Simulation summary

formula; symmetry; method; remark; result
copper germanide (Cu₃Ge); Fm-3m, cubic; r2SCAN meta-GGA; elastically unstable; "elastic tensor component C11 136 GPa; elastic tensor component C12 142 GPa; elastic tensor component C44 81.6 GPa"
YZrGe; P4/nmm, tetragonal; r2SCAN meta-GGA; -; "elastic tensor component C11 136 GPa; elastic tensor component C12 73.4 GPa; elastic tensor component C13 46.5 GPa; elastic tensor component C33 178 GPa; elastic tensor component C44 54.0 GPa; elastic tensor component C66 46.5 GPa"
BiPd2Te3; P-3m1; r2SCAN+rVV10; -; "elastic tensor component C11 98.0 GPa; elastic tensor component C12 47.2 GPa; elastic tensor component C13 49.1 GPa; elastic tensor component C33 74.2 GPa; elastic tensor component C44 34.9 GPa; elastic tensor component C14 16.3 GPa"
C₁₇H₁₁NO; P-1, triclinic; r2SCAN+rVV10; -; "elastic tensor component C11 15.3 GPa; elastic tensor component C12 10.9 GPa; elastic tensor component C13 8.2 GPa; elastic tensor component C22 24.3 GPa; elastic tensor component C23 10.3 GPa; elastic tensor component C33 27.6 GPa"
NbWMo₃; C2/m, monoclinic; r2SCAN meta-GGA; -; "elastic tensor component C44 95.9 GPa; elastic tensor component C55 107 GPa; elastic tensor component C66 98.4 GPa; elastic tensor component C15 18.8 GPa; elastic tensor component C25 -2.0 GPa; elastic tensor component C35 -20.6 GPa"
ZnIr₂Se₄; Fd-3m, cubic; r2SCAN meta-GGA; -; "elastic tensor component C11 153 GPa; elastic tensor component C12 74.7 GPa; elastic tensor component C44 48.7 GPa"
Sr2NiAs2; C2/m; r2SCAN meta-GGA; -; elastic tensor component C46 -0.2 GPa
Y4MgSe5; I4/m; r2SCAN meta-GGA; -; "elastic tensor component C11 154 GPa; elastic tensor component C12 50.9 GPa; elastic tensor component C13 29.8 GPa; elastic tensor component C33 181 GPa; elastic tensor component C44 24.9 GPa; elastic tensor component C66 35.3 GPa"
SrBiO2(NO3); Cm; r2SCAN meta-GGA; -; "elastic tensor component C44 19.7 GPa; elastic tensor component C55 17.1 GPa; elastic tensor component C66 19.6 GPa; elastic tensor component C15 3.5 GPa; elastic tensor component C25 0.0 GPa; elastic tensor component C35 -1.6 GPa"
Mn₃AlB₄; Pmmm, orthorhombic; r2SCAN meta-GGA; -; "elastic tensor component C44 182 GPa; elastic tensor component C55 146 GPa; elastic tensor component C66 158 GPa"
PdPt3Se8; R-3m; r2SCAN+rVV10; -; "elastic tensor component C11 138 GPa; elastic tensor component C12 48.0 GPa; elastic tensor component C13 16.3 GPa; elastic tensor component C33 31.5 GPa; elastic tensor component C44 7.8 GPa; elastic tensor component C14 1.1 GPa"
Pr₄Mg₇Ge₆; C2/m, monoclinic; r2SCAN meta-GGA; -; "elastic tensor component C44 49.3 GPa; elastic tensor component C55 41.4 GPa; elastic tensor component C66 52.8 GPa; elastic tensor component C15 11.4 GPa; elastic tensor component C25 -7.5 GPa; elastic tensor component C35 -0.9 GPa"
Tb₅Br₈; C2/m, monoclinic; r2SCAN+rVV10; -; "elastic tensor component C11 42.7 GPa; elastic tensor component C12 12.8 GPa; elastic tensor component C13 21.9 GPa; elastic tensor component C22 50.9 GPa; elastic tensor component C23 14.3 GPa; elastic tensor component C33 49.0 GPa"
Na₈SnSb₄; Fd-3m, cubic; r2SCAN+rVV10; -; "elastic tensor component C11 30.5 GPa; elastic tensor component C12 17.2 GPa; elastic tensor component C44 13.8 GPa"
Y₂ScCu₄Si₄; Immm, orthorhombic; r2SCAN meta-GGA; -; "elastic tensor component C44 82.0 GPa; elastic tensor component C55 84.1 GPa; elastic tensor component C66 97.8 GPa"
ZrRhGa; P-62m, hexagonal; r2SCAN meta-GGA; -; "elastic tensor component C11 246 GPa; elastic tensor component C12 121 GPa; elastic tensor component C13 148 GPa; elastic tensor component C33 157 GPa; elastic tensor component C44 72.3 GPa"
La2Au4ZnAl3; P-4m2; r2SCAN meta-GGA; -; "elastic tensor component C11 152 GPa; elastic tensor component C12 59.1 GPa; elastic tensor component C13 86.5 GPa; elastic tensor component C33 138 GPa; elastic tensor component C44 39.5 GPa; elastic tensor component C66 21.2 GPa"
RbYbBr₃; Pnma, orthorhombic; r2SCAN+rVV10; -; "elastic tensor component C44 9.2 GPa; elastic tensor component C55 15.3 GPa; elastic tensor component C66 11.9 GPa"
Pt₅Si; C2/m, monoclinic; r2SCAN meta-GGA; -; "elastic tensor component C44 90.4 GPa; elastic tensor component C55 33.5 GPa; elastic tensor component C66 77.6 GPa; elastic tensor component C15 10.3 GPa; elastic tensor component C25 -7.8 GPa; elastic tensor component C35 4.0 GPa"
V3AsO9; Cc; r2SCAN meta-GGA; -; elastic tensor component C46 3.1 GPa
Gd₄RhCd; F-43m, cubic; r2SCAN meta-GGA; -; "elastic tensor component C11 94.1 GPa; elastic tensor component C12 39.9 GPa; elastic tensor component C44 27.8 GPa"
SrCa₃Si₄; Pmm2, orthorhombic; r2SCAN meta-GGA; -; "elastic tensor component C44 34.8 GPa; elastic tensor component C55 35.5 GPa; elastic tensor component C66 52.6 GPa"
Sc2Pt3Ge2; Pbam; r2SCAN meta-GGA; -; "elastic tensor component C44 82.7 GPa; elastic tensor component C55 86.4 GPa; elastic tensor component C66 87.3 GPa"
Fe₂₁O₂₃; P1, triclinic; r2SCAN+U; -; "elastic tensor component C44 70.5 GPa; elastic tensor component C55 65.3 GPa; elastic tensor component C66 63.1 GPa; elastic tensor component C14 0.6 GPa; elastic tensor component C15 -4.5 GPa; elastic tensor component C16 6.0 GPa"